Simulation summary

Formula  Symmetry  Case  Theory  Remark  Result
Cu2HgSnSSe3  Aem2  -  HSE06  doubtful: it includes the strain energy of another functional's geometry  formation energy -0.3 eV/atom
ZrPd8  I4/mmm  -  PET-MAD-S 1.6 (machine-learned potential)  -  volume 16 Å³/atom
cubic Ba<sub>2</sub>O<sub>6</sub>RuZn  Fm-3m, #225  -  PBEsol  not the ground state; without LO-TO splitting  highest zone-center phonon frequency 717 cm-1
monoclinic SeSn<sub>2</sub>TaTe<sub>7</sub>V  Pm, #6  at a pressure of 8 GPa  LDA  -  density of states within about 0.4 eV of the Fermi level 0.485 states/eV per atom
hexagonal Bi<sub>2</sub>In  P6/mmm, #191  -  PBEsol  -  volume 30 Å³/atom
tetragonal PPbPt<sub>5</sub>  P4/mmm, #123  biaxial ε<sub>∥</sub> = -2.4%, (110) plane  rVV10  -  density of states within about 0.2 eV of the Fermi level 0.428 states/eV per atom
Mn7Ni3  C2/m  -  SevenNet-l3i5 (machine-learned potential)  not the ground state  formation energy 0.0 eV/atom
trigonal Co<sub>3</sub>Fe<sub>3</sub>Pd<sub>2</sub>  P3m1, #156  cell parameters taken from Co<sub>3</sub>Pd<sub>2</sub>Ge<sub>3</sub>  HSE12s  -  net magnetic moment 2.1 μB/atom